First-principles data

HSE06 ΔSCF on r2SCAN+rVV10 geometries gives a surface Hf atom (bonded to 3 O and 4 F, and to F of the adsorbate; 2.2 Å below the adsorbate-free surface's top heavy atom) beside intact adsorbed hexafluorobutadiene on fluorinated (-111) face of monoclinic-phase HfO2 carrying 18.3 fluorine atoms per square nanometer (coverage 0.76 per nm²) (remark: its lab check passed, but had no case like this; the surface is metastable, as it has a lower form; less sure, as electrons probably drifted into a level that the hole pulls down; less sure for a transition metal in a compound) a hafnium 4f7/2 core-electron binding energy shift (ΔCEBE) from the same level in the substrate of 1.10 eV.